DFT results

- GaN(0001) surface with 3/4 ML OH and 1/4 ML H₂O atop Ga, after substitution of Br for 8.6 OH per nm², periodic surface cell, 1.05 nm² in area: r2SCAN+rVV10 (remark: a rebuilt layer, which a real surface needn't reach; from a provisional projection; the polar slab has an unscreened field; the starting surface has a lower form) arithmetic mean of the Br-Ga ICOHP over added Br atoms bonded to 1 Ga -6.41 eV, ICOBI bond index of the Br–Ga bonds, averaged over added Br with Ga coordination number 1 0.90